Calculated properties

Si substituting for Mo at the (112)[1-10] symmetric tilt grain boundary in C11b MoSi2 (1.22 solute atoms per nm²) was studied in PBEsol (remark: not checked against measurements), where its segregation energy from the same sort of site in bulk MoSi2 (negative if bound) (most stable site) equals -2.52 eV.